Calculated properties

| Compound | Symmetry | Functional | Remark | Result |
|---|---|---|---|---|
| LaMoN₃ | P31c | DFT-r2SCAN | - | calculated least direct gap 1.83 eV |
| Cs₆MgSn₈ | Pa3̄ | DFT-HSE06 | - | calculated least direct gap 1.90 eV; calculated band gap with spin-orbit coupling 1.81 eV |
| LiLuO₂ | Pnma | DFT-r2SCAN | - | calculated least direct gap 4.92 eV |
| Fe₄SnSe₃S₂ | P1 | r²SCAN+rVV10 | - | calculated least direct gap 0.42 eV |
| NdCu₂O₄ | C2/c | DFT-HSE06 | 4f levels left out | calculated least direct gap 1.86 eV |
| FeBe₄Si | F4̄3m | DFT-r2SCAN | - | calculated least direct gap 0.97 eV |
| Ba2CaMnSe4 | P21/m | DFT-r2SCAN | - | calculated least direct gap 1.95 eV |
| Cu₃O₂ | I4₁/amd | r²SCAN+U | - | calculated least direct gap 0.54 eV |
| Rb2HfW3O12 | R-3m | DFT-HSE06 | - | calculated least direct gap 4.02 eV; calculated band gap with spin-orbit coupling 3.75 eV |
| HgTeS₃ | P2₁ | DFT-HSE06 | - | calculated least direct gap 2.36 eV; calculated band gap with spin-orbit coupling 2.24 eV |
| BaInReO₆ | P6̄c2 | r²SCANh | - | calculated least direct gap 2.82 eV; calculated band gap with spin-orbit coupling 2.56 eV; density 6.22 g/cm³; energy above competing phases 104 meV/atom |
| Sr₃Lu₂O₆ | C2/m | DFT-r2SCAN | - | calculated least direct gap 4.40 eV |
| HgTa4O11 | Ima2 | HSEsol | - | calculated least direct gap 4.68 eV; calculated band gap with spin-orbit coupling 4.56 eV; density 9.34 g/cm³; energy above competing phases 6 meV/atom |
| Mn(SO4)(OH) | C2/c | r²SCAN+U | - | calculated least direct gap 1.76 eV |
| TiF2 | P42/mnm | DFT-HSE06 | - | calculated least direct gap 2.59 eV |
| MgBO2F | P21/c | DFT-HSE06 | - | calculated least direct gap 9.08 eV |
| potassium metagallate (KGaO₂) | I4̄2d | DFT-HSE06 | - | calculated least direct gap 4.82 eV; calculated band gap with spin-orbit coupling 4.82 eV |
| Mn₂Rh₃O₇(OH) | Cm | DFT-r2SCAN | - | calculated least direct gap 0.54 eV |
| Mg6ZnFe17O31N | P1 | DFT-HSE06 | - | calculated least direct gap 3.07 eV |
| Ba₃Zn₃N₄ | I4̄3m | DFT-r2SCAN | - | calculated least direct gap 0.70 eV |
| B₅AsN₄ | P1 | r²SCAN+rVV10 | - | calculated least direct gap 1.75 eV |
| GdBrCl | R3m | DFT-HSE06 | - | calculated least direct gap 1.66 eV |
| Fe₂WO₆ | P3̄1m | DFT-HSE06 | - | calculated least direct gap 2.98 eV |
| aluminum phosphate (AlPO₄) | P2₁ | DFT-HSE06 | - | calculated least direct gap 7.44 eV |